tetragonal calcium hafnium lead carbide Ca₃Hf₃Pb₂C₂ (#115), cell parameters taken from Ca₃Hf₃Sn₂C₂
functional: WC
DOS within ~0.2 eV of EF: 0.538 states/eV per atom